[PET-MAD-S 1.6 (machine-learned potential)] ZnSr3 in P4/mmm, #123, (001) biaxial strain, ε = +2%: E_strain = 3.370 meV atom⁻¹, mean in-plane stress σ∥ (positive = tensile) = 0.615 GPa
[PBEsol] ZnBeCu4Ge2Se6Te2 in Pm, #6, (001) biaxial strain, ε = -1.6%: E_strain = 4.660 meV atom⁻¹, mean in-plane stress σ∥ (positive = tensile) = -2.087 GPa
[OFR2] alpha-GeTe in R3m, +1.5% shear strain between [1-100] and [11-20]: E_strain = 0.871 meV atom⁻¹, shearing stress = 0.639 GPa
[r2SCAN] In3ZnCo8Mn4 in Pm-3m, #221, (110) biaxial strain, ε = -0.5% (remark: doubtful): E_strain = 0.468 meV atom⁻¹, mean in-plane stress σ∥ (positive = tensile) = -1.367 GPa
[PET-OMat-S (machine-learned potential)] ZnSiO3 in Ibam, -1% uniaxial strain along [001]: E_strain = 0.765 meV atom⁻¹, uniaxial stress (tension positive) = -1.675 GPa
[SevenNet-0 (machine-learned potential)] ZrSiO4 in I41/amd, -1% biaxial strain in the (110) plane: E_strain = 2.150 meV atom⁻¹, mean in-plane stress σ∥ (positive = tensile) = -3.054 GPa
[r2SCAN] In2Al5As6Sb in R3m, -0.75% uniaxial strain along [1-100]: E_strain = 0.449 meV atom⁻¹, uniaxial stress (tension positive) = -0.746 GPa
[rev-vdW-DF2] Pt2SnO6 in C2/m, #12, strained +1.5% in shear between [001] and [010]: E_strain = 0.491 meV atom⁻¹, shearing stress = 0.858 GPa
[r2SCAN+D3(BJ)] MgGeN2 in R-3m, +1% uniaxial strain along [1-100]: E_strain = 1.231 meV atom⁻¹, uniaxial stress (tension positive) = 4.185 GPa
[PET-OMat-S (machine-learned potential)] EuGe2-type barium disilicide, biaxially strained by +1.5% in the (11-20) plane, cell otherwise fixed: E_strain = 3.659 meV atom⁻¹, mean in-plane stress σ∥ (positive = tensile) = 1.452 GPa
[r2SCAN] semseyite (Pb9Sb8S21), strained +3.38% in shear between [100] and [010]: E_strain = 1.985 meV atom⁻¹, shearing stress = 0.696 GPa
[MACE-MPA-0 (machine-learned potential)] Cu3Au-type Ni3Pt, (111) biaxial strain, ε = -1%: E_strain = 3.360 meV atom⁻¹, mean in-plane stress σ∥ (positive = tensile) = -4.515 GPa